We ran r2SCAN+rVV10 on CsNaSn2Br6 (space group R3) and found that its ΔHf is -1.2 eV/atom. We ran r2SCAN+rVV10 on cesium lithium protactinium selenide (CsLiPaSe3) (space group Cmcm, No. 63) and found that its ΔHf is -1.6 eV/atom. When intermetallic Mn2Cu4InSn (space group R-3m, No. 166) is calculated with DFT-r2SCAN, the ΔHf is 0.0 eV/atom. We ran DFT-r2SCAN on intermetallic Mg3Pd4Bi (space group R-3m, No. 166) and found that its ΔHf is -0.6 eV/atom. When scandium ruthenium antimonide (Sc6RuSb2) (space group P-62m, No. 189) is calculated with DFT-r2SCAN, the ΔHf is -0.8 eV/atom. When intermetallic YHfZn2 (space group P4/mmm, No. 123) is calculated with DFT-r2SCAN, the ΔHf is -0.3 eV/atom. When intermetallic SrAu6Bi2 (space group Immm, No. 71) is calculated with DFT-r2SCAN, the ΔHf is -0.2 eV/atom. When intermetallic Pt3CuAl2 (space group P4/mmm, No. 123) is calculated with DFT-r2SCAN, the ΔHf is -0.8 eV/atom. When ytterbium zirconium hydride (YbZr2H7) (space group I4mm, No. 107) is calculated with DFT-r2SCAN, the ΔHf is -0.6 eV/atom. When copper manganese gallium sulfide (Cu2MnGaS4) (space group I-42m, No. 121) is calculated with DFT-r2SCAN, the ΔHf is -0.7 eV/atom. When Ag4InSb (space group F-43m) is calculated with DFT-r2SCAN, the ΔHf is 0.1 eV/atom. When Cu3AlTe4 (space group I-42m) is calculated with r2SCAN+rVV10, the ΔHf is -0.2 eV/atom. We ran DFT-r2SCAN on titanium rhodium carbide (Ti2RhC) (space group R-3m, No. 166) and found that its ΔHf is -0.8 eV/atom. We ran DFT-r2SCAN on Li2YNpS4 (space group P2/m) and found that its ΔHf is -2.0 eV/atom. When Ba2Zn3 (space group Cmce) is calculated with DFT-r2SCAN, the ΔHf is -0.2 eV/atom. We ran DFT-r2SCAN on intermetallic NbPt2Zn (space group P4/mmm, No. 123) and found that its ΔHf is -0.7 eV/atom.